Calculated properties

| Crystal | Case | Theory | Remark | Result |
|---|---|---|---|---|
| Σ3 (112)[1-10] symmetric tilt grain boundary in rock-salt HfN | - | DFT-PBEsol | not checked against measurements | separation energy 3.46 J/m^2 |
| fcc-Al(111)/N/fcc-Al(111) with an interfacial N areal density of 8 nm⁻² | bottom layer named first, in-plane close-packed rows parallel, upper lead aligned with lower lead | RPBE | the same calculation in r2SCAN missed its lab check; an idealized interface; the parted faces rebuild | interface-stack work of separation, weakest plane 1.22 J/m^2 |